compound & functional & mean Bader charge on uranium atoms [e] & mean Bader charge on aluminum atoms [e] \\
\hline
cubic Laves phase UAl2 & r²SCAN & 0.77 & -0.38 \\